DFT results

α-cristobalite SiO2(101) with 4.9 single silanols per nm², band of the O-H stretch of weakly hydrogen-bonded OH bonded to In and Si (one mode per cell) at the reacting site before the step In-O-H* + HfCl4 → In-O-HfCl3* + HCl (earlier: InMe3 binds at O-H and loses Me as CH4, then H2O replaces the grafted group's Me with OH, releasing CH4 (twice)), 1.6 nm² cell
functional: rev-vdW-DF2
average length of the stretching bonds: 0.988 Å